Calculated properties

the reaction Si(CH3)(OC(CH3)(CHC(CH3)(O)))* → acac* + SiCH3* on Ir(111), acac: acetylacetonate
functional: rev-vdW-DF2
Si-O distance in the transition state (breaking bond): 2.42 Å
magnitude of the transition state's imaginary frequency (rigid slab): 182 cm-1
net Bader charge on the adsorbate in the transition state: 0.58 e
zero-point correction to the forward barrier: -0.02 eV

decomposition of surface-bound OSiO to SiO* and O* on Ru/Si-terminated CsCl-type RuSi (110)
functional: rev-vdW-DF2
Si-O distance in the transition state (breaking bond): 2.45 Å
magnitude of the transition state's imaginary frequency (rigid slab): 152 cm-1
net Bader charge on the adsorbate in the transition state: -1.75 e
zero-point correction to the forward barrier: -0.04 eV

the reaction cyclo[C(CH3)CHC(CH3)OSiO]* → SiOC(CH3)(CHC(CH3)(O))* on Rh(111)
functional: rev-vdW-DF2
Si-O distance in the transition state (breaking bond): 2.31 Å
magnitude of the transition state's imaginary frequency (rigid slab): 110 cm-1
net Bader charge on the adsorbate in the transition state: 0.38 e
zero-point correction to the forward barrier: -0.06 eV